Task: estimate the DFT-PBEsol result for the band of the Hf-Cl stretch of Cl bonded to Hf (mixed with the torsion of OH bonded to Si; one mode per cell) at the reacting site after the step O-H* + HfCl4 → O-HfCl3* + HCl on amorphous SiO2 with 4.1 OH/nm² (1.5 nm² cell) (remark: one small patch, and a learned potential made the glass; the product may have lower forms).
Answer: average length of the bonds undergoing the stretching vibration 2.300 angstrom

Q: What does DFT-PBEsol give for the band of the Si-Si stretch of Si bonded to two Si (mixed with the motion of the slab's own bonds; one mode per cell) at the reacting site after the step SiH2* → Si* + H2(g) (bridging the two atoms of one dimer (Si and Si)) on otherwise clean Si(001)-2×1 (2.4 nm² cell) (remark: the product may have lower forms)?
A: The average length of the bonds undergoing the stretching vibration is 2.324 angstrom.